1. SrMnTeO6(11-20) slab (P312, No. 149), 5.1 Å film: PBEsol ionization energy 5.85 eV
2. CuZnAs (P63mc), (11-20) surface, 4.1 Å film: r2SCAN+SOC ionization energy 5.87 eV
3. KTaN2 (I-42d), (110) surface, 8.2 Å film: SCAN+rVV10 ionization energy 3.65 eV
4. CuBiSF2(110) slab (Cmcm, No. 63), 11.0 Å film: PBEsol ionization energy 5.56 eV
5. FeTa2O6 (iron(II) tantalate) (C2/m, No. 12), (010) face, 5.6 Å film: r²SCAN ionization energy 3.40 eV
6. ordered MgSn0.5Si0.5P2(100) slab (I-4, No. 82), 11.6 Å film: PBEsol ionization energy 5.14 eV
7. In2PAs (Pmn21), (100) surface, 6.3 Å film: HISS ionization energy 5.69 eV
8. Rb2LiAlF6(11-20) slab (P-3m1, No. 164), 8.8 Å film: HLE16 ionization energy 9.08 eV
9. ordered W0.6Mo0.4S2 (Cm, No. 8), isolated sheet, 2 layers: r2SCAN+D3(BJ) (remark: doubtful) ionization energy 5.51 eV
10. Cd2OSe (I-42d), (110) surface, 7.9 Å film: LDA ionization energy 5.71 eV
11. NaBTiO4(100) slab (I-4, No. 82), 4.9 Å film: HSE06 ionization energy 6.66 eV
12. K2TlBr3(001) slab (Immm, No. 71), 7.0 Å film: LAK ionization energy 5.17 eV